Simulation summary

Crystal, Case, Theory, Remark, Result
isolated neutral Na–Cu atom pair, "lowest electronic state found, relative to the separated-atom limit", scalar-relativistic PBE0, not checked against measurements, interaction energy (0.15 Å apart) 10722.2 eV; interaction energy (0.2 Å apart) 6120.1 eV; interaction energy (0.25 Å apart) 3893.1 eV; interaction energy (0.3 Å apart) 2576.3 eV; interaction energy (0.35 Å apart) 1729.4 eV; interaction energy (0.4 Å apart) 1196.6 eV
isolated neutral Mn–Tc atom pair, "lowest electronic state found, relative to the separated-atom limit", scalar-relativistic Hartree-Fock, not checked against measurements, interaction energy (0.25 Å apart) 10938.5 eV; interaction energy (0.3 Å apart) 7130.5 eV; interaction energy (0.35 Å apart) 4765.2 eV; interaction energy (0.4 Å apart) 3326.4 eV; interaction energy (0.45 Å apart) 2383.6 eV; interaction energy (0.5 Å apart) 1745.4 eV
isolated neutral Al–Ge atom pair, "lowest electronic state found, relative to the separated-atom limit", scalar-relativistic PBE0, not checked against measurements, interaction energy (0.2 Å apart) 7951.9 eV; interaction energy (0.25 Å apart) 4993.1 eV; interaction energy (0.3 Å apart) 3266.0 eV; interaction energy (0.35 Å apart) 2208.0 eV; interaction energy (0.4 Å apart) 1540.4 eV; interaction energy (0.45 Å apart) 1111.3 eV
isolated neutral C–Mn atom pair, "lowest electronic state found, relative to the separated-atom limit", scalar-relativistic LDA, not checked against measurements, interaction energy (0.1 Å apart) 10756.0 eV; interaction energy (0.125 Å apart) 7510.3 eV; interaction energy (0.15 Å apart) 5488.8 eV; interaction energy (0.2 Å apart) 3162.1 eV; interaction energy (0.25 Å apart) 1950.4 eV; interaction energy (0.3 Å apart) 1275.1 eV
isolated neutral N–Cu atom pair, "lowest electronic state found, relative to the separated-atom limit", scalar-relativistic LDA, not checked against measurements, interaction energy (0.4 Å apart) 810.4 eV; interaction energy (0.45 Å apart) 566.5 eV; interaction energy (0.5 Å apart) 398.6 eV; interaction energy (0.6 Å apart) 206.6 eV; interaction energy (0.7 Å apart) 114.0 eV; interaction energy (0.8 Å apart) 65.73 eV
isolated neutral Al–As atom pair, "lowest electronic state found, relative to the separated-atom limit", scalar-relativistic PBE0, not checked against measurements, interaction energy (1.8 Å apart) 0.508 eV; interaction energy (2 Å apart) -1.328 eV; interaction energy (2.2 Å apart) -2.019 eV
isolated neutral Sr–Cd atom pair, "lowest electronic state found, relative to the separated-atom limit", scalar-relativistic r2SCAN, not checked against measurements, interaction energy (2.2 Å apart) 3.607 eV; interaction energy (2.4 Å apart) 2.080 eV; interaction energy (2.6 Å apart) 1.249 eV; interaction energy (2.8 Å apart) 0.676 eV; interaction energy (3 Å apart) 0.283 eV; interaction energy (3.25 Å apart) 0.021 eV
an isolated pair of neutral Ca and Br atoms, "lowest electronic state found, relative to the separate atoms", scalar-relativistic PBE0, not checked against measurements, interaction energy (2 Å apart) -0.934 eV; interaction energy (2.2 Å apart) -2.938 eV
an isolated pair of neutral Se and Os atoms, "lowest electronic state found, relative to the separate atoms", scalar-relativistic LDA, not checked against measurements, interaction energy (0.8 Å apart) 521.6 eV; interaction energy (0.9 Å apart) 318.8 eV; interaction energy (1 Å apart) 197.8 eV
isolated neutral Sb–La atom pair, "lowest electronic state found, relative to the separated-atom limit", scalar-relativistic PBE0, not checked against measurements, interaction energy (2.4 Å apart) -1.988 eV; interaction energy (2.6 Å apart) -2.843 eV
an isolated pair of neutral Mo and Au atoms, "lowest electronic state found, relative to the separate atoms", scalar-relativistic PBE0, not checked against measurements, interaction energy (1.4 Å apart) 42.15 eV; interaction energy (1.5 Å apart) 27.36 eV; interaction energy (1.6 Å apart) 17.31 eV; interaction energy (1.8 Å apart) 6.090 eV; interaction energy (2 Å apart) 1.094 eV; interaction energy (2.2 Å apart) -1.048 eV
isolated neutral Sc–Br atom pair, "lowest electronic state found, relative to the separated-atom limit", scalar-relativistic CCSD(T), "not checked against measurements; less sure, as one determinant describes the pair poorly", interaction energy (1.1 Å apart) 82.74 eV
isolated neutral Se–Ru atom pair, "lowest electronic state found, relative to the separated-atom limit", scalar-relativistic r2SCAN, not checked against measurements, interaction energy (0.7 Å apart) 697.9 eV; interaction energy (0.8 Å apart) 430.4 eV; interaction energy (0.9 Å apart) 271.2 eV; interaction energy (1 Å apart) 170.6 eV; interaction energy (1.1 Å apart) 106.3 eV; interaction energy (1.2 Å apart) 65.48 eV
an isolated pair of neutral Fe and Hg atoms, "lowest electronic state found, relative to the separate atoms", scalar-relativistic CCSD(T), not checked against measurements, interaction energy (1.5 Å apart) 23.51 eV; interaction energy (1.8 Å apart) 7.126 eV; interaction energy (2.6 Å apart) 0.304 eV
an isolated pair of neutral Ge and In atoms, "lowest electronic state found, relative to the separate atoms", scalar-relativistic LDA, not checked against measurements, interaction energy (2.4 Å apart) -2.632 eV
an isolated pair of neutral S and Kr atoms, "lowest electronic state found, relative to the separate atoms", scalar-relativistic PBE0, not checked against measurements, interaction energy (3 Å apart) 0.096 eV; interaction energy (3.25 Å apart) 0.028 eV
isolated neutral He–Zn atom pair, "lowest electronic state found, relative to the separated-atom limit", scalar-relativistic CCSD(T), not checked against measurements, interaction energy (0.05 Å apart) 11768.6 eV; interaction energy (0.07 Å apart) 7389.2 eV; interaction energy (0.1 Å apart) 4340.2 eV; interaction energy (0.125 Å apart) 3039.2 eV; interaction energy (0.15 Å apart) 2226.9 eV; interaction energy (0.2 Å apart) 1287.3 eV
isolated neutral Ba–Hf atom pair, "lowest electronic state found, relative to the separated-atom limit", scalar-relativistic Hartree-Fock, not checked against measurements, interaction energy (0.9 Å apart) 493.3 eV; interaction energy (1 Å apart) 320.0 eV
isolated neutral Cr–Zn atom pair, "lowest electronic state found, relative to the separated-atom limit", scalar-relativistic r2SCAN, not checked against measurements, interaction energy (0.25 Å apart) 7777.8 eV; interaction energy (0.3 Å apart) 5031.7 eV; interaction energy (0.35 Å apart) 3440.6 eV; interaction energy (0.4 Å apart) 2442.2 eV; interaction energy (0.45 Å apart) 1689.1 eV; interaction energy (0.5 Å apart) 1186.1 eV
an isolated pair of neutral Te and Ir atoms, "lowest electronic state found, relative to the separate atoms", scalar-relativistic Hartree-Fock, not checked against measurements, interaction energy (0.9 Å apart) 512.2 eV; interaction energy (1 Å apart) 326.5 eV; interaction energy (1.1 Å apart) 211.2 eV
isolated neutral Mo–Pb atom pair, "lowest electronic state found, relative to the separated-atom limit", scalar-relativistic Hartree-Fock, "not checked against measurements; lacks spin-orbit coupling, which matters here", interaction energy (1.8 Å apart) 14.06 eV; interaction energy (2 Å apart) 6.441 eV; interaction energy (2.2 Å apart) 2.849 eV; interaction energy (2.4 Å apart) 1.173 eV; interaction energy (2.6 Å apart) 0.234 eV
isolated neutral Sr–Ba atom pair, "lowest electronic state found, relative to the separated-atom limit", scalar-relativistic PBE0, not checked against measurements, interaction energy (0.35 Å apart) 8209.5 eV; interaction energy (0.4 Å apart) 5618.7 eV; interaction energy (0.45 Å apart) 4018.4 eV; interaction energy (0.5 Å apart) 2982.9 eV; interaction energy (0.6 Å apart) 1732.0 eV; interaction energy (0.7 Å apart) 1021.8 eV
isolated neutral H–P atom pair, "lowest electronic state found, relative to the separated-atom limit", scalar-relativistic ωB97M-V, not checked against measurements, interaction energy (0.6 Å apart) 34.79 eV; interaction energy (0.7 Å apart) 19.42 eV; interaction energy (0.8 Å apart) 9.924 eV; interaction energy (0.9 Å apart) 4.119 eV; interaction energy (1 Å apart) 0.622 eV; interaction energy (1.1 Å apart) -1.421 eV
isolated neutral Cu–Os atom pair, "lowest electronic state found, relative to the separated-atom limit", scalar-relativistic Hartree-Fock, not checked against measurements, interaction energy (0.8 Å apart) 426.8 eV; interaction energy (0.9 Å apart) 252.4 eV
isolated neutral Ar–Sc atom pair, "lowest electronic state found, relative to the separated-atom limit", scalar-relativistic PBE0, not checked against measurements, interaction energy (0.2 Å apart) 7385.2 eV; interaction energy (0.25 Å apart) 4761.1 eV; interaction energy (0.3 Å apart) 3161.5 eV; interaction energy (0.35 Å apart) 2164.6 eV; interaction energy (0.4 Å apart) 1539.8 eV; interaction energy (0.45 Å apart) 1130.6 eV
isolated neutral Ti–Y atom pair, "lowest electronic state found, relative to the separated-atom limit", scalar-relativistic r2SCAN, not checked against measurements; r2SCAN's free Ti atom has a configuration that isn't the lowest in CCSD(T), interaction energy (1.5 Å apart) 12.11 eV; interaction energy (1.6 Å apart) 6.885 eV; interaction energy (1.8 Å apart) 1.592 eV; interaction energy (2 Å apart) -0.306 eV; interaction energy (2.2 Å apart) -1.071 eV
an isolated pair of neutral Nb and Ir atoms, "lowest electronic state found, relative to the separate atoms", scalar-relativistic PBE0, not checked against measurements, interaction energy (0.8 Å apart) 650.9 eV; interaction energy (0.9 Å apart) 384.9 eV; interaction energy (1 Å apart) 229.5 eV
isolated neutral Ne–Ca atom pair, "lowest electronic state found, relative to the separated-atom limit", scalar-relativistic ωB97M-V, not checked against measurements, interaction energy (0.4 Å apart) 945.3 eV; interaction energy (0.45 Å apart) 706.4 eV; interaction energy (0.5 Å apart) 521.2 eV; interaction energy (0.6 Å apart) 289.3 eV; interaction energy (0.7 Å apart) 170.5 eV; interaction energy (0.8 Å apart) 107.2 eV
an isolated pair of neutral Kr and Pb atoms, "lowest electronic state found, relative to the separate atoms", scalar-relativistic ωB97M-V, "not checked against measurements; lacks spin-orbit coupling, which matters here", interaction energy (1.1 Å apart) 177.3 eV; interaction energy (1.2 Å apart) 119.0 eV; interaction energy (1.3 Å apart) 81.37 eV; interaction energy (1.4 Å apart) 56.32 eV; interaction energy (1.5 Å apart) 39.27 eV; interaction energy (1.6 Å apart) 27.50 eV
isolated neutral Ar–Cd atom pair, "lowest electronic state found, relative to the separated-atom limit", scalar-relativistic PBE0, not checked against measurements, interaction energy (0.25 Å apart) 9069.5 eV; interaction energy (0.3 Å apart) 6058.8 eV; interaction energy (0.35 Å apart) 4137.1 eV; interaction energy (0.4 Å apart) 2894.4 eV; interaction energy (0.5 Å apart) 1556.2 eV; interaction energy (0.6 Å apart) 915.3 eV
isolated neutral Ne–K atom pair, "lowest electronic state found, relative to the separated-atom limit", scalar-relativistic LDA, not checked against measurements, interaction energy (2.6 Å apart) 0.026 eV; interaction energy (2.8 Å apart) -0.001 eV; interaction energy (3 Å apart) -0.012 eV
isolated neutral Ni–La atom pair, "lowest electronic state found, relative to the separated-atom limit", scalar-relativistic r2SCAN, not checked against measurements, interaction energy (0.3 Å apart) 9457.5 eV; interaction energy (0.35 Å apart) 6347.2 eV; interaction energy (0.4 Å apart) 4436.2 eV; interaction energy (0.45 Å apart) 3111.4 eV; interaction energy (0.5 Å apart) 2216.5 eV; interaction energy (0.6 Å apart) 1210.0 eV